compound & case & theory & remark & Co 2p3/2 binding energy (referenced to the Fermi level, calibrated to one measured line) [eV] \\
\hline
bare Co(0001) surface & surface Co atom (bonded to 9 Co, and to Mo of the adsorbate; level with the adsorbate-free surface's top heavy atom) beside reacted Mo(CO)6 (split into C5MoO5 (on Co) and CO (on Co)), coverage 1.19 per nm² & RPBE ΔSCF on r2SCAN+rVV10 geometries & its lab check passed, but had no case like this; its calibration, in a metal, may not carry over; other products may be lower; about the mean of a spin-split line & 778.20 \\